crystal & symmetry & theory & enthalpy of formation [eV atom⁻¹] \\
\hline
Fr$_3$LiIrO$_4$ & C2/c & DFT (r2SCAN) & -1.40 \\
EuGeTeO$_6$ & P312 & DFT (r2SCAN) & -1.95 \\
BaPt$_2$P$_2$ & P4/nmm & DFT (r2SCAN) & -0.89 \\
K$_5$PaTe$_5$ & C2/m & r2SCAN+rVV10 & -1.17 \\
EuGe$_3$ & P6$_3$/mmc & DFT (r2SCAN) & -0.36 \\
Ta$_2$Ni$_9$Zn & P4/mmm & DFT (r2SCAN) & -0.28 \\
LiTlUSe$_3$ & Cmcm & r2SCAN+rVV10 & -1.25 \\
Li$_2$CuHgF$_6$ & P2$_1$/c & DFT (r2SCAN) & -2.26 \\
Sc$_3$CoAl$_3$Ge$_2$ & P$\bar{6}$2m & DFT (r2SCAN) & -0.77 \\
Cs$_3$As$_2$S$_4$ & C2/c & r2SCAN+rVV10 & -0.91 \\
CmIrO4 & P21/c & DFT (r2SCAN) & -1.97 \\
Eu$_6$NbO$_{12}$ & R$\bar{3}$ & DFT (r2SCAN) & -3.10 \\